Formula; Symmetry; System; Theory; Remark; Result
adsorbate-free hexagonal La₂O₃(0001); -; "band of the umbrella of CH3 bonded to N (mixed with the antisymmetric deformation of CH3 bonded to N; 2 modes per cell) at the reacting site after the step SiMe3(NMe2) → SiMe3* + NMe2*, 1.2 nm² per periodic cell"; DFT (PBEsol); "such values missed their lab check in r2SCAN+rVV10; the product may have lower forms"; intensity-weighted ⟨ν̃_harm⟩ 1356 cm⁻¹
bare Ir(111); -; "band of the rock of CH3 bonded to C (mixed with the wag of CH2 bonded to C and Ir; the 2nd highest in wavenumber of 3 such; 2 modes per cell) at the reacting site after the step ZnEt* → Zn* + Et* (earlier: ZnEt2 dissociates at its bond to Et), 1.0 nm² cell"; DFT (PBEsol); "such values missed their lab check in r2SCAN+rVV10; the product may have lower forms"; intensity-weighted ⟨ν̃_harm⟩ 905 cm⁻¹
alpha-Al₂O₃; R3̄c; vacancy–C defect pair (v_Al–C_Al), charge +2, C1 but nearly C3 symmetry, local vibrational mode: the 3rd highest of 3, mostly of atoms other than the defect's C; PBEsol at r2SCAN's lattice; "its lab check passed, but had no case like this; the ground state's spin is unsure"; harmonic vibrational frequency 1082 cm⁻¹
amorphous HfO2 with 6.7 OH per nm²; -; "band of the O-H stretch of hydrogen-bonded OH bonded to two Hf (the higher in wavenumber of 2 such; one mode per cell) at the reacting site after the step O-H* + O-HfCl3* → (O)2HfCl2* + HCl (earlier: HfCl4 binds at O-H and loses Cl as HCl), 1.2 nm² cell"; r2SCAN+rVV10; "such values missed their lab check in r2SCAN+rVV10; one small patch, and a learned potential made the glass; the product may have lower forms"; "harmonic frequency 3660 cm⁻¹; harmonic frequency of the deuterated isotopologue (D replacing H) 2663 cm⁻¹"
(101) face of α-cristobalite SiO₂ bearing 2.4 –OSi(CH3)3 and 2.4 –OH groups per square nanometer; -; "band of the rock of CH3 bonded to Si (mixed with the antisymmetric Si-C stretch of CH3 bonded to Si; the 3rd highest in wavenumber of 3 such; 2 modes per cell) at the reacting site after the step O-H* + SiMe3(NMe2) → O-SiMe3* + HNMe2, 1.6 nm² per periodic cell"; DFT (PBEsol); "such values missed their lab check in r2SCAN+rVV10; one of several forms of this termination; the product may have lower forms; less sure, as it couples to atoms that were held"; intensity-weighted ⟨ν̃_harm⟩ 654 cm⁻¹
bare Mo(110) surface; -; "band of the rock of CH3 bonded to N (the 3rd highest in wavenumber of 4 such; one mode per cell) at the reacting site before the step NMe2* → NMe* + CH3* (earlier: NMe2 is adsorbed alone), 1.1 nm² per periodic cell"; DFT (PBEsol); such values missed their lab check in r2SCAN+rVV10; harmonic frequency 1023 cm⁻¹
bare Al(111) surface; -; "band of the rock of CH3 bonded to Si (mixed with the antisymmetric Si-C stretch of CH3 bonded to Si; the 2nd highest in wavenumber of 3 such; 2 modes per cell) at the reacting site after the step SiMe3(NMe2) → SiMe3* + NMe2*, 1.1 nm² per periodic cell"; rev-vdW-DF2; "such values missed their lab check in r2SCAN+rVV10; the product may have lower forms"; intensity-weighted ⟨ν̃_harm⟩ 708 cm⁻¹
bare monoclinic ZrO2(-111); -; "band of the Hf-O stretch of O bonded to Hf and two Zr (mixed with the skeletal bend at Zr bonded to seven O; one mode per cell) at the reacting site before the step HfCl3* → HfCl2* + Cl* (earlier: HfCl4 dissociates at its bond to Cl), 1.3 nm² cell"; r2SCAN+rVV10; such values missed their lab check in r2SCAN+rVV10; harmonic frequency 679 cm⁻¹